Simulation summary

At the harmonic transition-state theory on r2SCAN+rVV10//rev-vdW-DF2 level, AlH(CH$_{3}$)$_{2}$* → Al(CH$_{3}$)$_{2}$* + H* on F-precovered Al/Ir-terminated IrAl(110) (9.8 F/nm²) (simulation cell of 1.02 nm² in the surface plane) (remark: the same calculation in rev-vdW-DF2 missed its lab check on clean surfaces' barriers; the layer has a lower arrangement that the search missed; the saddle has no imaginary mode on a rigid slab; the surface itself rearranges; the layer rearranges into a higher form than its reference, and a lower one may exist; the search may have missed a lower arrangement of the layer; may include a further rebuilding of the surface) shows a log10 of the reactive sticking coefficient at 300 °C, neglecting site blocking by the layer of 0.0.
According to r2SCAN+rVV10, the band of the antisymmetric La-O stretch of OH bonded to La (one mode per cell) at the reacting site before the step La-O-H* + Hf(NMe2)4 → La-O-Hf(NMe2)3* + HNMe2 (earlier: LaCp3 binds at O-H and loses Cp as CpH, then H2O replaces the grafted group's Cp with OH, releasing CpH (twice)) on α-cristobalite SiO$_{2}$(101) surface with 4.9 single silanol groups per nm² (lateral cell size 1.6 nm²) (remark: not checked against measurements; other bonds also changed, which the equation doesn't show; less sure, as it couples to atoms that were held) has an out-of-plane IR intensity per cell of 3.5 km/mol.
According to DD-PBE0 on HSE06 geometries, a Tc atom occupying a Ti lattice site in antiferrodistortive STO (charge +2, spin 1/2, about C1 symmetry, nucleus: Sr with 12 O at 2.65 to 2.87 Å, 3.42 Å from the atom with the most spin) (remark: some of the distortion may be the host's own; the isotropic part lacks core polarization) has an isotropic ⁸⁷Sr hyperfine coupling constant of -0.78 MHz and a ⁸⁷Sr anisotropic hyperfine coupling b (A∥ = a + 2b) of -0.17 MHz.
At the HSE06 level, O on P's site next to O on P's site in zinc-blende InP in F-43m (charge +1, spin 1/2, about Cs symmetry, nucleus: P with 4 In at 2.56 to 2.57 Å, 6.65 Å from the atom with the most spin, mean of 2 alike) (remark: this charge is never the stable one; the isotropic part lacks core polarization) shows an A$_{iso}$(³¹P) of 13.8 MHz and a dipolar ³¹P hyperfine coupling T (A∥ = A$_{iso}$ + 2T) of 3.74 MHz.